NbZrTi2O8 [P422] / SevenNet-l3i5 (machine-learned potential) (remark: without LO-TO splitting) / ω_max(Γ): 658 cm-1
Cd₆STe₅ [#156] / PET-MAD-S 1.6 (machine-learned potential) (remark: without LO-TO splitting) / ω_max(Γ): 265 cm-1
PdAuIn₂ [#164] / PBEsol (remark: without LO-TO splitting) / ω_max(Γ): 196 cm-1
ZrTaFe₂Ir₂Ga₂ [#115] / MACE-MPA-0 (machine-learned potential) (remark: without LO-TO splitting) / ω_max(Γ): 220 cm-1
BaB2O4 [R3c], +2% uniaxial strain along [0001] / r2SCAN (remark: without LO-TO splitting) / ω_max(Γ): 1547 cm-1
PbHgS2 [P4/mmm] / LDA (remark: without LO-TO splitting) / ω_max(Γ): 194 cm-1
AgCu₄Sn [#216] / r2SCAN (remark: without LO-TO splitting) / ω_max(Γ): 310 cm-1
TaGe [P63/mmc] / PBEsol (remark: without LO-TO splitting) / ω_max(Γ): 303 cm-1
Co₂NiCu₄ [#1] / EAM (force field) (remark: without LO-TO splitting) / ω_max(Γ): 275 cm-1
BaPbSc4O8 [Pm] / SevenNet-l3i5 (machine-learned potential) (remark: without LO-TO splitting) / ω_max(Γ): 694 cm-1
Sn₈Si₇C [#160] / MACE-MPA-0 (machine-learned potential) (remark: without LO-TO splitting) / ω_max(Γ): 422 cm-1
Ga₅N₂P₂As [#44] / PBEsol (remark: without LO-TO splitting) / ω_max(Γ): 496 cm-1
Pt2Ni2CoRu3 [I4mm] / SevenNet-0 (machine-learned potential) (remark: without LO-TO splitting) / ω_max(Γ): 245 cm-1
Pb₄CdSeTe₄ [#139] / GFN1-xTB (tight binding) (remark: without LO-TO splitting) / ω_max(Γ): 166 cm-1
Rh₈Li₃ZnGe₄ [#139] / MACE-MPA-0 (machine-learned potential) (remark: without LO-TO splitting) / ω_max(Γ): 421 cm-1
SrAlGe [P-6m2] / PET-OMAD-S (machine-learned potential) (remark: without LO-TO splitting) / ω_max(Γ): 356 cm-1
Cr6InSi [Pm-3] / PBEsol (remark: without LO-TO splitting) / ω_max(Γ): 382 cm-1
In₆AlGaP₈ [#38] / MACE-MPA-0 (machine-learned potential) (remark: without LO-TO splitting) / ω_max(Γ): 395 cm-1
Nb₅S₂ [#139] / rVV10 (remark: without LO-TO splitting) / ω_max(Γ): 297 cm-1
SrCu₂GeSb₂ [#164] / PET-MAD-S 1.6 (machine-learned potential) (remark: without LO-TO splitting) / ω_max(Γ): 154 cm-1
Ir₄SiGe [#31] / PBEsol (remark: without LO-TO splitting) / ω_max(Γ): 353 cm-1
Cd5Zn3S7Te [Cm] / PET-OMat-S (machine-learned potential) (remark: without LO-TO splitting) / ω_max(Γ): 293 cm-1
Zn₂Pb₃SnS₆ [#156] / PET-OMAD-S (machine-learned potential) (remark: without LO-TO splitting) / ω_max(Γ): 256 cm-1
BaTeCl₆ [#5] / PET-MAD-S 1.6 (machine-learned potential) (remark: without LO-TO splitting) / ω_max(Γ): 299 cm-1